compound, symmetry, system, experiment, functional, remark, result
HfZrV6Ge4, Amm2, -, -, optB88-vdW, -, "near-Fermi-level density of states (DOS, window half-width ≈ 0.4 eV) 0.572 states/eV per atom"
HfMn2Ni9, P4/mmm, -1.5% uniaxial strain along [100], -, r2SCAN+rVV10, -, "near-Fermi-level density of states (DOS, window half-width ≈ 0.4 eV) 0.591 states/eV per atom; spin polarisation in the vicinity of the Fermi level -25.10 %; largest local magnetic moment (spin contribution) 3.690 μB"
ordered SrMg0.25Zn0.75Ge, Imm2, -, -, DFT-PBEsol, -, "near-Fermi-level density of states (DOS, window half-width ≈ 0.4 eV) 0.255 states/eV per atom; GH 35.76 GPa; Young's modulus (Voigt–Reuss–Hill average) 85.37 GPa; ν_VRH 0.194; vL (polycrystal) 4.388 km/s; vt (polycrystal) 2.704 km/s"
V2Ru4ZnSi, P4/nmm, "+4.5% biaxial strain in the (100) plane, other dimensions held", -, SG4, -, "near-Fermi-level density of states (DOS, window half-width ≈ 0.4 eV) 0.449 states/eV per atom"
lithium iron(III) oxide (LiFeO2), I41/amd, spins 90° spiral, "LiFeO2 (tetragonal, I41/amd): ordered moment 4.5 μB (for Fe, 77 K)", DFT (LDA), -, "near-Fermi-level density of states (DOS, window half-width ≈ 0.4 eV) 0.740 states/eV per atom; largest local magnetic moment (spin contribution) 2.328 μB"
Ti2CN, P-3m1, P-3m1 order with 100% unlike pairs, -, WC, -, "near-Fermi-level density of states (DOS, window half-width ≈ 0.4 eV) 0.418 states/eV per atom"
SrPd4O8, R-3m, on the lattice of SrNi4O8, -, WC, "doubtful: the cells may be in different spin or electronic states, so their differences needn't come from the stated change", "near-Fermi-level density of states (DOS, window half-width ≈ 0.4 eV) 0.723 states/eV per atom"
CoPt3, Pm-3m, spins up-up-down-down, "CoPt3 (Cu3Au type, Pm-3m): ordered moment 1.64 μB (for Co, atomically ordered)", AM05, -, "near-Fermi-level density of states (DOS, window half-width ≈ 0.4 eV) 1.529 states/eV per atom; largest local magnetic moment (spin contribution) 1.923 μB; E − E(parallel-spin start) 63.16 meV per Co atom"
Ni9ZnSb2, P4/mmm, -, -, vdW-DF2, -, "near-Fermi-level density of states (DOS, window half-width ≈ 0.4 eV) 0.999 states/eV per atom; spin polarisation in the vicinity of the Fermi level -7.04 %; largest local magnetic moment (spin contribution) 0.189 μB"
Ti5CrMn6, Immm, -1.5% uniaxial strain along [010], -, DFT-r2SCAN, -, "near-Fermi-level density of states (DOS, window half-width ≈ 0.4 eV) 0.931 states/eV per atom; elastic strain energy 3.253 meV per atom; tension-positive uniaxial stress -5.141 GPa"
Co9ZnGa2, P4/mmm, -, -, LDA (VWN), -, "near-Fermi-level density of states (DOS, window half-width ≈ 0.4 eV) 1.505 states/eV per atom; spin polarisation in the vicinity of the Fermi level -68.67 %; largest local magnetic moment (spin contribution) 1.533 μB"
Pt2GeSn, Fdd2, -, -, HSE12, -, "near-Fermi-level density of states (DOS, window half-width ≈ 0.4 eV) 0.298 states/eV per atom"